DFT results

According to rev-vdW-DF2//r²SCAN+rVV10, the reaction O-H* + SiMe3(NMe2) → O-SiMe3* + HNMe2 (SiMe3(NMe2) = (dimethylamino)trimethylsilane) on amorphous SiO2 dried to 1.4 free OH per nm², with strained Si atoms exposed (1.45 nm² supercell) (remark: not checked against measurements; one patch of a glass that a learned potential made; the slab has a lower form) has a reaction energy to the adsorbed products, relative to the separated reactants of -1.37 eV, an overall reaction energy, separated reactants to separated products of -0.96 eV and a by-product desorption energy of 0.41 eV.
According to optB88-vdW//rev-vdW-DF2, the reaction Rh(MeCp)(chd)* → Rh(MeCp)* + chd* on Rh(111) (chd: 1,3-cyclohexadiene) (remark: this method puts whole depositions too far uphill) has an energy of reaction with all species adsorbed separately of -2.17 eV.